Computed values

Within rev-vdW-DF2, the band of the Si-O stretch of OH bonded to Ru and Si (mixed with the motion of the slab's own bonds; bend of CH bonded to two C and Ru; one mode per cell) at the reacting site after the step O-H* + Ru(EtCp)(dmpd) → O-Ru(EtCp)* + Hdmpd (dmpd = 2,4-dimethylpentadienyl) on α-cristobalite SiO₂(101) with a single-silanol density of 4.9 nm⁻² (slab model with a cell area of 1.6 nm²) (remark: not checked against measurements; the product may have lower forms) is found to have an IR intensity per cell with the field normal to the surface of 39 km/mol.

An O atom (bonded to 1 In and 2 Ga; 2.72 Å from the defect) at an O vacancy (charge +2; the missing O was bonded to 2 In and 1 Ga; nearest metals Ga at 2.1 Å, In at 2.5 Å, In at 2.5 Å, Ga at 2.6 Å and Ga at 3.3 Å) in InGaZnO₄ with an amorphous structure was studied in HSE06 on r²SCAN geometries (remark: such values missed their lab check; a learned potential made the glass), where its ¹⁷O NMR quadrupolar coupling parameter C_Q equals 5.56 MHz.

Within optB88-vdW on rev-vdW-DF2 geometries, an ordered monolayer of the alkene C12H7F17 (Si-H* + R-CH=CH2 → Si-CH2CH2R*, R = 1H,1H,2H,2H-perfluorodecyl) on (100)-oriented silicon (2x1 reconstruction, each dimer atom passivated by one hydrogen atom) (3.38 × 10¹⁴ molecules/cm², 2 per cell) (remark: not checked against measurements) is found to have a per-molecule reaction energy ΔEr (from the uncoated surface and gaseous reactant, ΔEr < 0 favorable) of -2.64 eV.

Within detailed balance with unit sticking on rev-vdW-DF2, Hdmpd adsorbed on Ru(10-11) (Hdmpd: 2,4-dimethyl-1,3-pentadiene) (remark: this method missed its lab check on binding energies) is found to have a log10 of the thermal desorption rate constant k_des in s⁻¹ at 200 °C of -10.3, a log10 of the thermal desorption rate constant k_des in s⁻¹ at 300 °C of -5.1 and a log10 of the thermal desorption rate constant k_des in s⁻¹ at 400 °C of -1.5.

Al on Hf's site next to interstitial H in monoclinic HfO2 (P21/c) (in its lowest form at each charge) was studied in HSE06 (remark: not checked against measurements), where its trap level Et − Ev (0/-2) equals 4.44 eV, its dε(0/-2)/dP, referenced to the VBM equals 4 meV/GPa and its pressure coefficient of the energy separation from the (0/-2) level up to the CBM equals -3 meV/GPa.